{"formula": "LaY4Ta2O12", "sg": "Cm", "xc": "r2SCAN+D3(BJ)-ATM", "energy of mixing from La5Ta2O12 and Y5Ta2O12 in the C2/m structure [meV/atom]": 16.18}